Simulation summary

We ran hybrid DFT (HSE06) on NdMgPO [R-3m] (+1.6% biaxial strain in the (11-20) plane) and found that its calculated VBM–CBM gap is 2.36 eV.

When Ca2Al2Se5 [P-3m1] is calculated with DFT (LDA), the average volume per atom is 24.6 Å³/atom.